Relaxed structures from a DFT study of Co on La's site in La2O3 (P-3m1)

They can include metastable forms, forms that only their symmetry keeps from distorting, and reference structures, such as a clean host or a free molecule. Many lattices were held, and may come from another functional. Learned potentials proposed many of the starting structures, and made any amorphous part.

A supercell with the defect (1 Co, 47 La and 72 O atoms, charge +2, net moment 6 μB), relaxed in HSE06:
120
Lattice="0 13.6321 0 11.8057 -6.816 0 0 -6.816 -12.254" pbc="T T T"
O 1.969 -3.285 -12.17
O 4.284 -6.948 -12.124
O 11.457 -0.133 -12.124
La 11.765 -11.454 -10.755
La 9.88 -7.967 -10.751
La 3.976 -4.637 -10.755
La 5.861 -1.152 -10.75
La 1.967 5.69 -10.777
La 5.936 -7.956 -10.706
La 7.874 -4.574 -10.715
La 11.765 -4.492 -10.74
La 9.805 -1.14 -10.707
La 1.968 -1.044 -10.721
La 7.867 2.242 -10.715
La 3.976 2.323 -10.74
O 1.967 1.201 -10.152
O 7.953 -9.135 -10.099
O 1.968 -5.688 -10.133
O 9.847 -5.689 -10.112
O 0.042 -2.32 -10.132
O 3.894 -2.32 -10.132
O 7.789 -2.319 -10.099
O 5.894 1.126 -10.111
O 0.009 4.541 -10.055
O 3.926 4.541 -10.055
O 5.944 -5.665 -10.002
O 9.798 1.151 -10.002
O 9.87 -7.962 -8.339
O 0.002 -4.583 -8.295
O 3.933 -4.583 -8.295
O 7.889 -4.544 -8.256
O 11.802 -4.539 -8.306
O 1.967 -1.085 -8.326
O 5.871 -1.146 -8.339
O 3.939 2.277 -8.306
O 7.852 2.272 -8.256
O 1.967 5.702 -8.328
O 5.949 -7.963 -8.221
O 9.792 -1.147 -8.221
La 9.846 -5.703 -7.656
La 0.009 -2.306 -7.693
La 3.926 -2.306 -7.693
La 5.895 1.113 -7.656
La 1.968 1.172 -7.688
La 0.008 4.572 -7.662
La 3.927 4.572 -7.662
La 1.968 7.93 -7.652
La 5.91 -5.676 -7.61
La 7.816 -2.28 -7.646
La 9.831 1.14 -7.61
La 7.926 4.536 -7.646
O 7.976 -6.805 -6.07
O 11.8 -6.799 -6.126
O 9.909 -3.476 -6.056
O 5.835 -3.36 -6.126
O 1.968 -3.306 -6.13
O 3.94 0.017 -6.126
O 7.765 0.011 -6.07
O 5.832 3.341 -6.056
O 1.968 3.439 -6.142
O 9.906 3.456 -6.126
O 0.031 6.77 -6.089
O 3.904 6.77 -6.089
La 1.967 -1.164 -4.753
La 11.754 -4.506 -4.743
La 3.986 2.31 -4.743
La 9.855 -7.945 -4.605
La 7.921 -4.567 -4.573
La 3.944 -4.51 -4.569
La 5.887 -1.129 -4.605
La 9.839 -1.137 -4.603
La 7.82 2.25 -4.572
La 11.797 2.306 -4.569
La 1.968 5.688 -4.597
La 5.902 5.678 -4.603
O 1.967 1.159 -4.131
O 7.88 -2.287 -3.969
O 9.834 1.144 -3.963
O 7.861 4.529 -3.969
O 5.907 7.96 -3.963
O 9.932 -5.638 -3.866
O 11.786 -2.327 -3.893
O 3.845 -2.225 -3.884
O 5.809 1.178 -3.866
O 3.955 4.489 -3.893
O 1.967 7.978 -3.942
O 0.09 11.407 -3.884
Co 1.968 1.167 -2.289
O 7.888 -4.559 -2.153
O 5.929 -1.163 -2.213
O 9.839 -1.133 -2.168
O 7.853 2.257 -2.153
O 1.968 5.69 -2.169
O 5.902 5.683 -2.167
O 9.812 5.653 -2.213
O 11.797 2.305 -2.138
O 3.943 9.121 -2.138
O 1.967 -0.606 -2.044
O 0.449 2.08 -2.028
O 3.487 2.08 -2.029
La 9.872 -5.737 -1.456
La 7.867 -2.284 -1.533
La 3.956 -2.199 -1.47
La 11.786 -2.234 -1.514
La 5.869 1.08 -1.456
La 9.826 1.152 -1.518
La 7.874 4.532 -1.533
La 3.955 4.581 -1.514
La 11.785 4.617 -1.47
La 1.967 7.974 -1.529
La 5.915 7.968 -1.518
O 9.985 -3.497 -0.102
O 5.756 3.318 -0.102
O 1.967 10.435 -0.095
O 5.874 -3.388 -0.005
O 7.829 0.01 -0.016
O 9.867 3.428 -0.005
O 0.011 6.745 -0.033
O 3.924 6.745 -0.033
O 7.912 6.826 -0.016

A supercell with the defect (1 Co, 47 La and 72 O atoms, charge +2, net moment 4 μB), relaxed in HSE06:
120
Lattice="0 13.6321 0 11.8057 -6.816 0 0 -6.816 -12.254" pbc="T T T"
O 1.978 -3.255 -12.157
O 4.277 -6.947 -12.122
O 11.463 -0.135 -12.124
La 11.764 -11.448 -10.752
La 9.879 -7.967 -10.75
La 3.978 -4.635 -10.754
La 5.86 -1.152 -10.751
La 1.967 5.696 -10.779
La 5.934 -7.955 -10.708
La 7.875 -4.574 -10.716
La 11.766 -4.489 -10.739
La 9.806 -1.138 -10.708
La 1.966 -1.04 -10.716
La 7.866 2.24 -10.717
La 3.975 2.326 -10.739
O 7.951 -9.136 -10.102
O 1.967 -5.681 -10.135
O 9.849 -5.689 -10.112
O 0.039 -2.316 -10.125
O 3.893 -2.317 -10.128
O 7.789 -2.319 -10.102
O 5.892 1.126 -10.112
O 1.967 1.205 -10.147
O 0.01 4.542 -10.054
O 3.925 4.542 -10.054
O 5.944 -5.665 -10.003
O 9.799 1.152 -10.003
O 9.865 -7.961 -8.339
O 0.001 -4.581 -8.293
O 3.935 -4.582 -8.293
O 7.89 -4.544 -8.259
O 11.802 -4.536 -8.302
O 1.967 -1.082 -8.32
O 5.873 -1.147 -8.34
O 3.939 2.279 -8.302
O 7.85 2.271 -8.259
O 1.968 5.707 -8.329
O 5.948 -7.962 -8.223
O 9.792 -1.146 -8.223
La 9.847 -5.703 -7.656
La 0.006 -2.302 -7.69
La 3.928 -2.304 -7.691
La 5.894 1.112 -7.656
La 1.967 1.174 -7.683
La 0.01 4.575 -7.662
La 3.926 4.575 -7.662
La 1.968 7.935 -7.652
La 5.912 -5.675 -7.61
La 7.817 -2.28 -7.647
La 9.829 1.141 -7.609
La 7.923 4.534 -7.647
O 7.973 -6.802 -6.068
O 11.791 -6.804 -6.129
O 9.906 -3.473 -6.054
O 5.84 -3.361 -6.126
O 1.969 -3.309 -6.128
O 3.948 0.013 -6.128
O 7.766 0.011 -6.07
O 5.835 3.343 -6.054
O 1.968 3.447 -6.141
O 9.899 3.455 -6.127
O 0.028 6.771 -6.087
O 3.907 6.771 -6.086
La 1.968 -1.171 -4.754
La 11.753 -4.502 -4.743
La 3.988 2.313 -4.744
La 9.854 -7.943 -4.605
La 7.92 -4.564 -4.571
La 3.945 -4.513 -4.57
La 5.886 -1.128 -4.606
La 9.837 -1.136 -4.602
La 7.821 2.252 -4.572
La 11.796 2.303 -4.57
La 1.968 5.686 -4.598
La 5.903 5.68 -4.602
O 1.966 1.156 -4.147
O 7.879 -2.285 -3.965
O 9.832 1.145 -3.96
O 7.861 4.531 -3.966
O 5.908 7.962 -3.959
O 9.933 -5.635 -3.864
O 11.785 -2.327 -3.893
O 3.848 -2.228 -3.887
O 5.81 1.18 -3.867
O 3.956 4.489 -3.893
O 1.968 7.977 -3.943
O 0.087 11.404 -3.888
Co 1.969 1.157 -2.309
O 5.927 -1.161 -2.211
O 9.839 -1.131 -2.165
O 7.851 2.259 -2.15
O 1.968 5.69 -2.174
O 5.902 5.685 -2.164
O 9.813 5.655 -2.212
O 7.891 -4.557 -2.149
O 1.968 -0.618 -2.065
O 11.798 2.304 -2.138
O 3.943 9.121 -2.139
O 0.461 2.08 -2.025
O 3.483 2.075 -2.035
La 9.878 -5.734 -1.457
La 7.865 -2.282 -1.531
La 3.954 -2.199 -1.473
La 11.787 -2.232 -1.513
La 5.865 1.083 -1.458
La 9.825 1.154 -1.517
La 7.875 4.535 -1.531
La 3.954 4.583 -1.514
La 11.787 4.617 -1.473
La 1.968 7.972 -1.529
La 5.916 7.97 -1.516
O 9.993 -3.497 -0.1
O 5.75 3.319 -0.101
O 1.967 10.437 -0.094
O 5.872 -3.389 -0.005
O 7.829 0.011 -0.015
O 9.869 3.428 -0.005
O 0.015 6.744 -0.033
O 3.92 6.747 -0.033
O 7.914 6.828 -0.014
